Computed values

We ran mBJ on Cs2SiGeH6 (Pm) and found that its direction-averaged hole mass m_h (harmonic mean) is 1.528 m₀.
When orthorhombic KPbF3 (Pmmn) is calculated with LDA (remark: doubtful), the direction-averaged hole mass m_h (harmonic mean) is 2.394 m₀.
We ran r²SCAN on Ba2ZnO2Br2 (C2/m) (remark: doubtful) and found that its direction-averaged hole mass m_h (harmonic mean) is 3.023 m₀.
We ran HLE16 on cubic Sr2AlVO6 (Fm-3m) (remark: doubtful) and found that its direction-averaged hole mass m_h (harmonic mean) is 1.332 m₀.
When tetragonal RbNa2CuO2 (I4/mmm) is calculated with optB88-vdW (remark: doubtful), the direction-averaged hole mass m_h (harmonic mean) is 2.613 m₀.
We ran SCAN on trigonal GaB2P2Sb (P3m1) and found that its direction-averaged hole mass m_h (harmonic mean) is 0.232 m₀.
We ran GGA-PBEsol on tetragonal Pb4SSe2Te (P-4m2) and found that its direction-averaged hole mass m_h (harmonic mean) is 0.486 m₀.
We ran HISS+SOC on monoclinic Li2InBiTe4 (P2/m) (remark: doubtful) and found that its direction-averaged hole mass m_h (harmonic mean) is 0.437 m₀.
When rhombohedral CsKRbLaI6 (R3) is calculated with GGA-PBEsol (remark: doubtful), the direction-averaged hole mass m_h (harmonic mean) is 5.066 m₀.
When hexagonal KIBr2 (P63/mmc) is calculated with r²SCAN, the direction-averaged hole mass m_h (harmonic mean) is 2.000 m₀.
When monoclinic Ac4N2Se3 (C2/m) is calculated with r²SCAN, the direction-averaged hole mass m_h (harmonic mean) is 1.611 m₀, the G_H is 19.84 GPa, the Young's modulus (Voigt–Reuss–Hill average) is 50.42 GPa, the ν (Hill average) is 0.271 and the longitudinal acoustic velocity (polycrystalline average) is 2.943 km/s.
We ran r2SCAN+D3(BJ)-ATM on trigonal BaSrS2O8 (P-3m1) (remark: doubtful) and found that its direction-averaged hole mass m_h (harmonic mean) is 2.799 m₀.
When NaRb2TlF6 (R-3) is calculated with GGA-PBEsol (remark: doubtful), the direction-averaged hole mass m_h (harmonic mean) is 7.157 m₀.
We ran GGA-PBEsol on monoclinic SrCaTi2SnO8 (Cm) (remark: doubtful) and found that its direction-averaged hole mass m_h (harmonic mean) is 2.658 m₀.
We ran r²SCAN on Li2LaLuTe4 (P2/m) and found that its direction-averaged hole mass m_h (harmonic mean) is 0.579 m₀.
When cubic K3VSe4 (I-43m) is calculated with LDA, the direction-averaged hole mass m_h (harmonic mean) is 0.754 m₀, the second-order elastic constant C11 is 47.64 GPa, the second-order elastic constant C12 is 8.55 GPa and the second-order elastic constant C44 is -5.07 GPa.
When orthorhombic Hf4N4AtBr3 (Fmm2) is calculated with rVV10, the direction-averaged hole mass m_h (harmonic mean) is 0.537 m₀, the G_H is 28.42 GPa, the Young's modulus (Voigt–Reuss–Hill average) is 70.06 GPa, the highest Γ-point phonon frequency of the simulation cell is 758.3 cm^-1, the ΔE_mix vs. Pmmn HfNAt and Pmmn HfNBr is 0.153 meV per atom and the ν (Hill average) is 0.233.
We ran r2SCAN+D4 on trigonal BaSrGa4O8 (P-31m) (remark: doubtful) and found that its direction-averaged hole mass m_h (harmonic mean) is 3.130 m₀.
When SrMg4SO4 (C2/m) is calculated with LDA (remark: doubtful), the direction-averaged hole mass m_h (harmonic mean) is 0.639 m₀.
We ran GGA-PBEsol on MgCd2SeTe2 (Cm) and found that its direction-averaged hole mass m_h (harmonic mean) is 0.237 m₀, its G_H is 13.62 GPa, its Young's modulus (Voigt–Reuss–Hill average) is 36.95 GPa, its ν (Hill average) is 0.356 and its longitudinal acoustic velocity (polycrystalline average) is 3.461 km/s.
We ran r²SCAN on orthorhombic NaLi5H4At2 (C222) and found that its direction-averaged hole mass m_h (harmonic mean) is 0.800 m₀, its highest Γ-point phonon frequency of the simulation cell is 878.8 cm^-1 and its ΔE_mix vs. I4/mmm Na3H2At and I4/mmm Li3H2At is 4.788 meV per atom.
We ran MGGAC on Be4Br6ICl (P1) (remark: doubtful) and found that its direction-averaged hole mass m_h (harmonic mean) is 5.313 m₀.
When rhombohedral CaTl2O2 (R-3m) is calculated with rev-vdW-DF2 (remark: doubtful), the direction-averaged hole mass m_h (harmonic mean) is 0.704 m₀.
We ran r²SCAN on Cd2HgBe2Te5 (R3m) and found that its direction-averaged hole mass m_h (harmonic mean) is 0.290 m₀.